First-principles data

zinc-blende Si₀.₅Ge₀.₅, Zn at an interstitial site (Znᵢ), an ordered alloy, charge +1, spin 1/2, about Td symmetry, nucleus: Si with 4 Ge at 2.41 to 2.47 Å and 1 Zn at 2.50 Å, 2.5 Å from the atom with the most spin, mean of 4 alike by PBEsol on HSE06 geometries (remark: another electronic state than HSE06's; not a gapped ground state in this method; the isotropic part lacks core polarization) -> Fermi-contact hyperfine coupling a for silicon-29 0.05 MHz, ²⁹Si dipolar hyperfine coupling T (A∥ = a_iso + 2T) -0.07 MHz
β-SiC, Mn substitutional on Si (Mn_Si), 3C polytype, charge -1, spin 2, about Cs symmetry, nucleus: Si with 4 C at 1.83 to 1.89 Å, 3.11 Å from the atom with the most spin by r2SCAN on HSE06 geometries (remark: the isotropic part lacks core polarization) -> Fermi-contact hyperfine coupling a for silicon-29 -7.13 MHz, ²⁹Si dipolar hyperfine coupling T (A∥ = a_iso + 2T) -0.45 MHz
diamond cubic Si (Fd-3m), Pt on Si's site next to interstitial Li, charge -1, spin 1, about Cs symmetry, nucleus: Si with 4 Si at 2.35 to 2.37 Å, 3.72 Å from the atom with the most spin, mean of 2 alike by DD-PBE0 on HSE06 geometries (remark: the ground state is unsure; sensitive to the k-mesh; rough, as it's sensitive to the k-mesh; the isotropic part lacks core polarization) -> Fermi-contact hyperfine coupling a for silicon-29 -15.8 MHz, ²⁹Si dipolar hyperfine coupling T (A∥ = a_iso + 2T) -1.59 MHz